Relaxed structures from a DFT study of these cases:
- an S vacancy with added 2 F near the interface of amorphous HfO2 on monolayer WS2
- an S vacancy near the interface of amorphous HfO2 on monolayer WS2

They can include metastable forms and reference structures, such as a clean host or a free molecule. Learned potentials proposed many of the starting structures, and made any amorphous part.

A periodic cell (F2H8Hf46O96S31W16, charge -3, net moment 1 μB), relaxed in r2SCAN+rVV10:
199
Lattice="12.6808 0 0 0 10.9819 0 0 0 19.6542" pbc="T T T"
S 2.67 4.115 1.349
S 5.964 4.167 1.313
S 1.136 1.331 1.443
S 4.283 1.35 1.39
S 7.526 1.369 1.379
S 12.237 4.089 1.44
S 1.11 6.852 1.373
S 4.292 6.874 1.374
S 7.506 6.902 1.398
S 10.655 6.878 1.421
S 2.691 9.609 1.377
S 12.211 9.646 1.424
S 10.661 1.381 1.524
S 9.111 4.118 1.454
S 5.887 9.696 1.468
S 9.062 9.667 1.477
W 4.374 3.254 2.781
W 7.468 3.206 2.948
W 2.719 5.934 2.921
W 5.908 5.958 2.924
W 1.122 8.663 2.943
W 4.261 8.682 2.943
W 2.703 0.39 2.995
W 12.261 0.454 3.049
W 5.921 0.614 2.973
W 1.166 3.177 2.988
W 10.671 3.224 3.049
W 12.241 5.941 2.975
W 9.068 5.973 2.984
W 7.465 8.7 2.982
W 10.657 8.703 2.991
W 9.028 0.497 3.052
F 4.235 0.831 4.338
S 2.842 4.05 4.461
S 5.851 4.085 4.475
S 1.164 6.83 4.517
S 4.308 6.845 4.49
S 7.451 6.867 4.53
S 10.655 6.864 4.544
S 2.684 9.517 4.509
S 9.039 9.589 4.542
S 12.258 9.568 4.547
S 5.858 9.671 4.495
S 1.189 1.375 4.579
S 7.426 1.45 4.633
S 10.642 1.38 4.622
S 9.03 4.142 4.553
S 12.289 4.135 4.567
F 3.002 0.351 6.31
H 8.967 10.104 6.673
H 11.412 7.527 6.8
H 8.986 3.41 7.162
O 11.955 10.693 7.262
O 12.075 2.578 7.377
H 6.283 5.46 7.43
O 12.198 7.574 7.36
O 9.197 10.726 7.376
Hf 10.741 1.193 7.496
O 2.737 2.59 7.492
O 6.766 6.292 7.578
O 1.508 4.865 7.676
O 3.647 6.513 7.752
O 8.936 2.827 7.941
O 5.394 3.885 7.877
O 4.369 9.748 7.934
O 1.952 9.726 8.066
Hf 3.168 0.634 8.18
O 5.246 1.105 8.279
Hf 3.568 4.555 8.298
Hf 1.009 2.959 8.437
O 11.01 4.998 8.365
Hf 0.045 9.337 8.414
O 7.603 8.947 8.531
Hf 0.081 5.9 8.599
Hf 6.662 2.596 8.679
Hf 3.287 8.185 8.666
Hf 6.021 10.199 8.882
O 1.3 7.527 9.149
O 1.141 1.118 9.207
O 7.559 0.667 9.288
Hf 7.237 6.996 9.299
O 10.493 0.733 9.423
Hf 9.146 10.04 9.42
O 9.162 6.441 9.476
O 10.747 8.835 9.466
O 7.523 4.439 9.609
Hf 9.644 4.4 9.648
O 5.362 8.037 9.633
O 2.949 3.209 9.809
O 0.555 4.316 9.94
O 3.792 5.5 10.243
O 3.218 0.16 10.316
O 0.453 9.764 10.393
O 12.216 6.573 10.537
O 6.017 2.538 10.557
O 11.164 3.193 10.62
O 3.101 8.289 10.796
O 5.844 10.56 10.82
O 8.479 8.535 10.904
O 8.614 2.651 11.025
Hf 10.251 7.357 10.989
Hf 1.286 0.562 11.137
O 6.56 6.208 11.178
Hf 0.902 8.006 11.212
Hf 10.378 1.548 11.322
Hf 4.673 6.963 11.308
O 8.941 10.918 11.344
Hf 7.169 1.054 11.443
O 10.284 5.336 11.427
Hf 3.052 4.033 11.578
Hf 6.916 4.148 11.604
Hf 12.233 4.691 11.689
Hf 4.066 10.181 11.855
O 1.549 5.393 12.048
O 12.113 0.776 12.203
O 1.843 2.297 12.168
O 11.676 8.301 12.187
O 4.994 4.196 12.402
O 5.265 8.599 12.529
O 2.094 10.246 12.497
Hf 8.314 9.291 12.802
O 9.34 7.389 13.04
O 4.573 0.606 13.092
O 6.941 2.405 13.077
O 8.269 4.66 13.082
O 1.579 7.882 13.065
O 3.812 6.508 13.156
O 7.183 10.863 13.209
O 9.869 1.699 13.312
O 12.345 3.585 13.427
O 10.005 9.839 13.565
O 12.238 6.163 13.692
O 2.856 4.018 13.784
Hf 1.853 6.079 14.035
Hf 11.251 0.372 14.139
Hf 11.116 7.948 14.11
Hf 1.381 2.593 14.178
O 6.093 5.958 14.24
Hf 8.597 2.994 14.332
Hf 8.12 6.28 14.428
Hf 5.068 7.732 14.356
O 7.245 8.313 14.426
Hf 1.668 9.461 14.406
Hf 5.95 0.885 14.472
Hf 4.721 4.471 14.516
O 12.314 9.598 14.587
O 1.784 0.544 14.703
O 3.611 9.094 14.875
O 4.853 2.495 15.177
Hf 11.626 4.779 15.21
O 10.057 6.158 15.179
O 12.504 1.754 15.378
O 1.004 4.581 15.372
O 1.406 7.547 15.411
O 10.25 3.262 15.498
O 7.869 4.52 15.54
O 3.522 5.88 15.51
O 7.58 1.779 15.592
O 5.763 10.309 15.709
O 10.26 0.532 15.82
O 9.989 8.695 15.896
O 2.317 2.595 16.151
O 5.309 7.805 16.372
O 12.049 6.547 16.458
O 7.924 6.919 16.501
O 5.36 4.508 16.625
Hf 7.149 8.875 16.618
O 1.705 9.678 16.675
Hf 1.341 0.724 16.751
Hf 3.974 9.522 16.878
Hf 11.278 2.089 17.067
Hf 4.288 2.462 17.137
O 11.886 4.089 17.192
Hf 10.235 7.108 17.15
O 8.146 10.516 17.152
O 3.405 0.533 17.321
Hf 1.291 3.994 17.338
Hf 0.893 7.741 17.288
O 12.133 0.126 17.436
Hf 7.279 5.06 17.364
Hf 10.319 10.185 17.371
Hf 3.878 6.013 17.491
Hf 7.782 1.528 17.574
O 3.126 7.928 17.814
O 1.699 5.937 17.867
O 11.663 8.476 17.948
O 5.843 1.599 17.961
O 0.6 2.218 18.035
O 7.923 3.419 18.139
O 3.321 4.022 18.052
O 9.805 1.25 18.201
O 9.234 5.647 18.243
O 5.734 9.356 18.157
O 9.01 8.51 18.263
O 5.761 6.115 18.49
H 9.594 4.906 18.746
H 5.925 10.06 18.792
H 5.928 6.815 19.133
H 8.886 8.415 19.215

A periodic cell (F2H8Hf46O96S31W16, charge -3, net moment 1 μB), relaxed in r2SCAN+rVV10:
199
Lattice="12.6808 0 0 0 10.9819 0 0 0 19.6542" pbc="T T T"
S 7.375 1.385 1.323
S 2.497 9.552 1.314
S 0.876 1.401 1.38
S 2.565 4.093 1.437
S 5.735 4.138 1.433
S 0.937 6.825 1.398
S 4.125 6.86 1.398
S 10.466 6.89 1.45
S 12.003 9.659 1.418
S 4.129 1.347 1.469
S 10.451 1.422 1.538
S 8.875 4.147 1.526
S 12.043 4.115 1.475
S 7.312 6.94 1.459
S 5.698 9.739 1.494
S 8.86 9.688 1.502
W 2.416 0.383 2.848
W 0.937 8.675 2.923
W 4.059 8.703 2.944
W 12.067 0.481 3.032
W 5.871 0.651 3.008
W 7.276 3.108 3.029
W 0.982 3.188 3.013
W 4.165 3.211 2.984
W 2.555 5.939 2.973
W 5.723 6 2.988
W 8.884 6.029 3.037
W 12.055 5.962 3.009
W 10.473 8.718 3.009
W 7.254 8.758 3.025
W 8.817 0.548 3.076
W 10.475 3.246 3.081
F 4.454 1.616 4.304
S 0.987 6.875 4.53
S 4.119 6.894 4.532
S 2.499 9.612 4.468
S 12.083 9.595 4.533
S 5.62 9.731 4.528
S 1.049 1.351 4.558
S 10.483 1.397 4.641
S 2.593 4.103 4.558
S 5.716 4.168 4.558
S 8.836 4.163 4.597
S 12.102 4.151 4.593
S 7.265 6.933 4.573
S 10.484 6.901 4.593
S 8.857 9.627 4.565
S 7.322 1.424 4.773
F 3.42 0.366 6.177
H 8.964 10.111 6.671
H 11.425 7.527 6.82
H 9.026 3.394 7.15
O 12.014 10.698 7.247
O 12.121 2.573 7.364
H 6.336 5.429 7.446
O 12.23 7.572 7.354
O 9.27 10.694 7.379
Hf 10.784 1.189 7.483
O 2.768 2.528 7.455
O 6.817 6.265 7.579
O 1.571 4.843 7.66
O 3.715 6.497 7.748
O 8.992 2.821 7.938
O 5.44 3.859 7.87
O 4.445 9.705 7.913
O 2.017 9.731 7.962
Hf 3.236 0.586 8.076
O 5.304 1.079 8.276
Hf 3.621 4.544 8.291
O 11.064 4.995 8.345
Hf 1.062 2.932 8.424
Hf 0.108 9.338 8.385
O 7.661 8.931 8.523
Hf 0.137 5.887 8.575
Hf 3.346 8.171 8.644
Hf 6.715 2.572 8.669
Hf 6.082 10.183 8.874
O 1.357 7.533 9.107
O 1.176 1.088 9.179
O 7.619 0.655 9.277
Hf 7.294 6.979 9.295
O 10.545 0.725 9.411
Hf 9.207 10.026 9.411
O 9.222 6.434 9.464
O 10.812 8.83 9.457
O 7.577 4.43 9.601
Hf 9.701 4.392 9.629
O 5.421 8.019 9.63
O 2.979 3.209 9.781
O 0.602 4.306 9.916
O 3.864 5.48 10.23
O 3.283 0.137 10.261
O 0.529 9.749 10.36
O 6.073 2.523 10.549
O 12.281 6.564 10.512
O 11.217 3.186 10.602
O 3.156 8.268 10.773
O 5.917 10.541 10.813
O 8.542 8.523 10.895
O 8.669 2.641 11.015
Hf 10.315 7.35 10.974
Hf 1.355 0.551 11.102
O 6.621 6.199 11.178
Hf 0.965 7.993 11.188
Hf 10.437 1.54 11.306
Hf 4.731 6.949 11.301
O 9.002 10.908 11.336
Hf 7.23 1.042 11.436
O 10.347 5.33 11.411
Hf 3.114 4.016 11.562
Hf 6.976 4.136 11.594
Hf 12.292 4.682 11.669
Hf 4.127 10.177 11.819
O 1.615 5.381 12.024
O 1.912 2.282 12.145
O 12.177 0.764 12.177
O 11.743 8.291 12.171
O 5.054 4.189 12.392
O 5.313 8.593 12.516
O 2.16 10.237 12.47
Hf 8.378 9.283 12.792
O 9.403 7.379 13.031
O 1.642 7.871 13.041
O 4.641 0.595 13.065
O 7 2.394 13.069
O 8.326 4.65 13.076
O 3.876 6.498 13.159
O 7.248 10.854 13.205
O 9.93 1.691 13.298
O 12.408 3.572 13.402
O 10.071 9.826 13.551
O 12.296 6.15 13.671
O 2.912 4.008 13.763
Hf 1.912 6.069 14.019
Hf 11.316 0.362 14.117
Hf 11.18 7.938 14.098
Hf 1.442 2.581 14.155
O 6.15 5.952 14.242
Hf 8.652 2.98 14.325
Hf 5.135 7.733 14.347
Hf 8.18 6.269 14.419
O 7.306 8.302 14.415
Hf 1.732 9.451 14.381
Hf 6.006 0.876 14.46
Hf 4.774 4.466 14.507
O 12.38 9.589 14.569
O 1.85 0.534 14.681
O 3.669 9.081 14.868
O 4.911 2.489 15.162
Hf 11.683 4.77 15.19
O 10.114 6.146 15.171
O 12.566 1.743 15.355
O 1.059 4.572 15.35
O 1.464 7.538 15.389
O 10.311 3.252 15.481
O 7.926 4.51 15.535
O 3.564 5.853 15.512
O 7.637 1.767 15.588
O 5.82 10.292 15.691
O 10.324 0.518 15.799
O 10.053 8.682 15.886
O 2.379 2.59 16.129
O 12.107 6.54 16.435
O 5.368 7.794 16.369
O 7.984 6.916 16.5
O 5.409 4.497 16.621
Hf 7.204 8.87 16.611
Hf 1.401 0.714 16.728
O 1.764 9.669 16.655
Hf 4.029 9.511 16.867
Hf 11.338 2.08 17.044
Hf 4.34 2.458 17.124
Hf 10.296 7.099 17.143
O 8.206 10.506 17.141
O 11.944 4.083 17.173
O 3.457 0.524 17.31
Hf 1.348 3.988 17.313
Hf 0.953 7.734 17.268
O 12.196 0.118 17.42
Hf 7.329 5.053 17.356
Hf 10.383 10.177 17.353
Hf 3.928 5.998 17.492
Hf 7.832 1.517 17.576
O 3.182 7.918 17.802
O 5.887 1.576 17.935
O 1.75 5.928 17.863
O 11.734 8.463 17.93
O 0.661 2.213 18.007
O 7.957 3.411 18.136
O 3.366 4.008 18.059
O 9.866 1.248 18.175
O 9.286 5.635 18.238
O 5.794 9.362 18.154
O 9.097 8.511 18.269
O 5.802 6.08 18.509
H 9.644 4.896 18.744
H 5.984 10.098 18.752
H 5.986 6.752 19.179
H 8.983 8.449 19.226

A periodic cell (F2H8Hf46O96S31W16, charge -3, net moment 1 μB), relaxed in r2SCAN+rVV10:
199
Lattice="12.6808 0 0 0 10.9819 0 0 0 19.6542" pbc="T T T"
S 7.563 1.374 1.19
S 4.311 1.343 1.445
S 5.855 4.103 1.429
S 1.111 6.85 1.43
S 4.273 6.872 1.441
S 7.469 6.875 1.442
S 10.637 6.855 1.438
S 2.687 9.639 1.419
S 5.885 9.618 1.422
S 12.221 9.63 1.442
S 1.117 1.357 1.459
S 10.656 1.367 1.527
S 2.703 4.103 1.452
S 9.058 4.113 1.488
S 12.215 4.1 1.468
S 9.078 9.655 1.488
W 6.078 0.555 2.854
W 2.673 0.464 3.01
W 8.921 0.56 3.018
W 7.438 3.056 2.96
W 1.128 3.192 3.037
W 4.274 3.172 2.984
W 2.706 5.945 3.001
W 12.217 5.944 3.016
W 5.878 5.958 2.995
W 9.041 5.98 3.017
W 1.123 8.685 2.98
W 4.26 8.72 2.983
W 7.443 8.707 2.991
W 10.681 8.672 3.006
W 12.259 0.434 3.057
W 10.643 3.211 3.057
F 3.99 1.548 4.286
S 5.878 4.079 4.537
S 2.692 9.592 4.536
S 9.041 9.624 4.522
S 5.843 9.733 4.503
S 1.146 1.37 4.617
S 10.597 1.354 4.614
S 2.74 4.117 4.574
S 8.983 4.107 4.558
S 12.232 4.132 4.602
S 1.138 6.862 4.564
S 4.298 6.883 4.551
S 7.439 6.894 4.562
S 10.629 6.859 4.586
S 12.25 9.57 4.569
S 7.366 1.399 4.699
F 3.427 0.366 6.25
H 8.963 10.112 6.661
H 11.396 7.536 6.821
H 8.976 3.412 7.156
O 11.955 10.703 7.259
O 12.072 2.582 7.375
H 6.279 5.452 7.444
O 12.195 7.585 7.364
O 9.202 10.717 7.377
Hf 10.731 1.2 7.482
O 2.703 2.535 7.472
O 6.761 6.287 7.582
O 1.517 4.853 7.671
O 3.658 6.513 7.754
O 8.938 2.84 7.944
O 5.383 3.876 7.878
O 4.392 9.719 7.956
O 1.966 9.75 7.988
Hf 3.182 0.611 8.134
O 5.252 1.1 8.311
Hf 3.565 4.56 8.302
Hf 1.003 2.946 8.444
O 11.02 5.007 8.361
Hf 0.057 9.352 8.405
O 7.609 8.944 8.538
Hf 0.089 5.902 8.591
Hf 6.661 2.592 8.681
Hf 3.295 8.181 8.667
Hf 6.035 10.2 8.892
O 1.307 7.547 9.127
O 1.122 1.106 9.207
O 7.57 0.675 9.29
Hf 7.24 6.99 9.303
O 10.491 0.745 9.414
Hf 9.155 10.045 9.417
O 9.172 6.449 9.471
O 10.761 8.847 9.464
Hf 9.648 4.408 9.641
O 7.523 4.452 9.611
O 5.371 8.022 9.648
O 2.942 3.218 9.795
O 0.563 4.325 9.938
O 3.799 5.504 10.24
O 3.23 0.161 10.293
O 0.478 9.762 10.381
O 12.225 6.579 10.524
O 6.024 2.544 10.564
O 11.17 3.204 10.611
O 3.106 8.285 10.795
O 5.867 10.557 10.831
O 8.492 8.542 10.904
O 8.619 2.663 11.022
Hf 10.259 7.367 10.984
Hf 1.297 0.566 11.13
O 6.573 6.215 11.194
Hf 0.912 8.004 11.206
Hf 10.383 1.558 11.314
Hf 4.682 6.961 11.321
O 8.95 10.926 11.343
Hf 7.18 1.063 11.448
O 10.291 5.346 11.423
Hf 3.052 4.038 11.572
Hf 6.924 4.155 11.608
Hf 12.236 4.7 11.684
Hf 4.077 10.194 11.844
O 1.558 5.41 12.04
O 12.12 0.783 12.191
O 1.852 2.304 12.161
O 11.687 8.307 12.181
O 4.995 4.217 12.399
O 5.267 8.609 12.529
O 2.109 10.257 12.492
Hf 8.322 9.302 12.8
O 9.347 7.399 13.04
O 4.59 0.617 13.082
O 6.948 2.416 13.082
O 8.272 4.668 13.091
O 1.582 7.893 13.061
O 3.821 6.523 13.179
O 7.201 10.879 13.218
O 9.873 1.714 13.307
O 12.352 3.595 13.419
O 10.015 9.848 13.559
O 12.24 6.173 13.69
O 2.855 4.031 13.775
Hf 1.854 6.092 14.035
Hf 11.255 0.385 14.13
Hf 11.12 7.96 14.108
Hf 1.385 2.604 14.172
Hf 8.595 2.998 14.348
O 6.093 5.976 14.255
Hf 8.125 6.289 14.43
Hf 5.084 7.759 14.363
O 7.253 8.324 14.426
Hf 1.67 9.473 14.398
Hf 5.958 0.901 14.475
Hf 4.716 4.492 14.518
O 12.319 9.612 14.581
O 1.791 0.556 14.697
O 3.607 9.095 14.877
O 4.854 2.513 15.173
Hf 11.626 4.795 15.209
O 10.058 6.172 15.184
O 12.509 1.765 15.371
O 1.002 4.594 15.368
O 1.401 7.558 15.408
O 10.257 3.275 15.495
O 7.871 4.534 15.549
O 3.503 5.874 15.527
O 7.578 1.795 15.617
O 5.761 10.303 15.68
O 10.264 0.544 15.81
O 9.996 8.708 15.893
O 2.32 2.612 16.145
O 5.309 7.814 16.39
O 12.046 6.559 16.462
O 7.926 6.94 16.506
O 5.351 4.522 16.632
Hf 7.147 8.898 16.619
Hf 1.341 0.736 16.744
O 1.701 9.69 16.671
Hf 3.964 9.532 16.874
Hf 11.282 2.103 17.06
Hf 4.282 2.48 17.133
O 8.143 10.54 17.145
O 11.888 4.102 17.191
Hf 10.231 7.125 17.157
O 3.399 0.545 17.317
Hf 1.289 4.008 17.331
Hf 0.888 7.754 17.285
O 12.134 0.14 17.432
Hf 7.271 5.084 17.367
Hf 10.317 10.203 17.36
Hf 3.871 6.023 17.501
Hf 7.776 1.546 17.62
O 3.122 7.942 17.825
O 1.692 5.95 17.878
O 11.663 8.49 17.95
O 5.822 1.591 17.955
O 0.606 2.232 18.032
O 3.311 4.031 18.07
O 5.723 9.436 18.141
O 9.812 1.274 18.189
O 7.894 3.444 18.152
O 9.227 5.66 18.248
O 9.011 8.534 18.261
O 5.747 6.107 18.521
H 5.913 10.231 18.66
H 9.579 4.931 18.773
H 5.925 6.778 19.191
H 8.907 8.527 19.223

A periodic cell (F2H8Hf46O96S31W16, charge -3, net moment 1 μB), relaxed in r2SCAN+rVV10:
199
Lattice="12.6808 0 0 0 10.9819 0 0 0 19.6542" pbc="T T T"
S 7.467 1.34 1.278
S 1.03 1.319 1.446
S 4.235 1.325 1.417
S 2.555 4.097 1.362
S 5.861 4.12 1.35
S 1.001 6.835 1.398
S 4.191 6.839 1.38
S 7.406 6.889 1.427
S 10.548 6.86 1.449
S 2.582 9.587 1.386
S 12.105 9.627 1.444
S 8.98 4.092 1.504
S 12.117 4.074 1.469
S 8.962 9.647 1.497
S 5.774 9.654 1.46
S 10.553 1.359 1.562
W 4.22 3.252 2.829
W 2.616 5.914 2.942
W 5.807 5.946 2.945
W 4.144 8.659 2.949
W 2.601 0.387 2.975
W 5.973 0.573 2.956
W 7.354 3.073 2.987
W 1.056 3.158 3.011
W 12.133 5.927 3.004
W 8.958 5.97 3.017
W 1.019 8.656 2.962
W 7.347 8.696 2.999
W 10.567 8.683 3.02
W 12.176 0.429 3.069
W 8.859 0.518 3.076
W 10.56 3.204 3.08
F 4.235 0.997 4.18
S 2.702 4.059 4.502
S 5.751 4.072 4.492
S 1.065 6.825 4.535
S 4.204 6.831 4.508
S 7.339 6.868 4.548
S 2.592 9.536 4.517
S 5.741 9.662 4.504
S 1.115 1.345 4.599
S 10.541 1.354 4.641
S 8.904 4.112 4.576
S 12.178 4.117 4.593
S 10.551 6.851 4.582
S 8.93 9.586 4.559
S 12.162 9.554 4.571
S 7.339 1.409 4.753
F 3.251 0.378 6.253
H 8.954 10.121 6.679
H 11.408 7.545 6.829
H 9.002 3.415 7.162
O 11.986 10.715 7.262
O 12.094 2.59 7.377
H 6.305 5.464 7.447
O 12.21 7.592 7.365
O 9.236 10.717 7.385
Hf 10.757 1.206 7.493
O 2.744 2.576 7.482
O 6.788 6.297 7.586
O 1.536 4.872 7.673
O 3.677 6.524 7.759
O 8.964 2.843 7.949
O 5.412 3.891 7.88
O 4.406 9.744 7.939
O 1.982 9.752 8.018
Hf 3.196 0.63 8.145
O 5.27 1.112 8.294
Hf 3.59 4.568 8.304
Hf 1.029 2.965 8.439
O 11.038 5.015 8.362
Hf 0.075 9.357 8.409
O 7.629 8.957 8.536
Hf 0.108 5.914 8.595
Hf 6.685 2.602 8.679
Hf 3.315 8.197 8.665
Hf 6.05 10.21 8.889
O 1.326 7.552 9.134
O 1.159 1.123 9.203
O 7.588 0.68 9.289
Hf 7.263 7.005 9.305
O 10.516 0.746 9.422
Hf 9.175 10.05 9.423
O 9.192 6.457 9.477
O 10.78 8.851 9.47
Hf 9.671 4.414 9.644
O 7.548 4.455 9.612
O 5.391 8.044 9.642
O 2.964 3.228 9.803
O 0.58 4.332 9.937
O 3.825 5.511 10.245
O 3.251 0.168 10.301
O 0.492 9.776 10.385
O 12.247 6.588 10.532
O 6.046 2.551 10.561
O 11.192 3.208 10.616
O 3.127 8.297 10.794
O 5.881 10.569 10.828
O 8.51 8.548 10.907
O 8.642 2.667 11.025
Hf 10.282 7.372 10.989
Hf 1.32 0.577 11.13
O 6.591 6.223 11.188
Hf 0.932 8.018 11.209
Hf 10.406 1.564 11.319
Hf 4.702 6.975 11.315
O 8.97 10.933 11.347
Hf 7.199 1.069 11.447
O 10.314 5.351 11.426
Hf 3.081 4.046 11.578
Hf 6.946 4.162 11.607
Hf 12.261 4.706 11.687
Hf 4.097 10.201 11.85
O 1.581 5.41 12.044
O 12.144 0.791 12.196
O 1.876 2.311 12.166
O 11.709 8.316 12.185
O 5.023 4.215 12.405
O 5.289 8.616 12.531
O 2.127 10.264 12.494
Hf 8.345 9.309 12.804
O 9.371 7.405 13.043
O 4.609 0.624 13.086
O 6.973 2.421 13.081
O 8.296 4.675 13.089
O 1.609 7.899 13.062
O 3.844 6.525 13.169
O 7.217 10.881 13.216
O 9.899 1.718 13.311
O 12.376 3.601 13.424
O 10.038 9.855 13.564
O 12.266 6.179 13.692
O 2.882 4.037 13.782
Hf 1.881 6.097 14.036
Hf 11.282 0.39 14.134
Hf 11.146 7.965 14.111
Hf 1.411 2.61 14.176
Hf 8.623 3.006 14.342
O 6.121 5.978 14.251
Hf 8.15 6.295 14.431
Hf 5.102 7.756 14.361
O 7.276 8.329 14.427
Hf 1.697 9.479 14.402
Hf 5.981 0.906 14.475
Hf 4.745 4.494 14.52
O 12.345 9.617 14.585
O 1.817 0.562 14.7
O 3.637 9.107 14.877
O 4.88 2.517 15.175
Hf 11.654 4.798 15.211
O 10.085 6.175 15.184
O 12.535 1.772 15.375
O 1.031 4.6 15.372
O 1.43 7.565 15.408
O 10.282 3.28 15.498
O 7.898 4.538 15.547
O 3.54 5.891 15.521
O 7.607 1.797 15.606
O 5.789 10.319 15.696
O 10.292 0.549 15.814
O 10.022 8.711 15.896
O 2.346 2.617 16.149
O 5.338 7.823 16.382
O 12.076 6.564 16.46
O 7.954 6.942 16.508
O 5.383 4.526 16.631
Hf 7.176 8.898 16.617
Hf 1.37 0.742 16.748
O 1.731 9.696 16.672
Hf 3.998 9.541 16.876
Hf 11.308 2.107 17.064
Hf 4.312 2.485 17.135
O 8.175 10.538 17.148
O 11.915 4.108 17.194
Hf 10.262 7.127 17.157
O 3.429 0.552 17.32
Hf 1.318 4.014 17.337
Hf 0.92 7.761 17.286
O 12.163 0.145 17.436
Hf 7.301 5.082 17.367
Hf 10.349 10.205 17.364
Hf 3.902 6.032 17.501
Hf 7.804 1.545 17.6
O 3.152 7.95 17.819
O 1.724 5.957 17.876
O 11.696 8.493 17.948
O 5.857 1.606 17.953
O 0.632 2.238 18.034
O 7.934 3.44 18.146
O 3.344 4.04 18.065
O 9.838 1.274 18.195
O 9.259 5.661 18.249
O 5.762 9.407 18.152
O 9.05 8.536 18.268
O 5.781 6.125 18.505
H 9.617 4.918 18.749
H 5.953 10.16 18.728
H 5.96 6.81 19.161
H 8.937 8.499 19.228
